fluorine-functionalized amorphous HfO$_{2}$ at a coverage of 6.7 F/nm², MoOCl4 adsorbed, 1.19 nm² cell, gas at 10 Pa; transition-state theory on r2SCAN+rVV10 (remark: not checked against measurements; one patch of a glass that a learned potential made; the slab has a lower form); log10 θ$_{eq}$ of the intact molecule at 250 °C, neglecting reactions: 0.0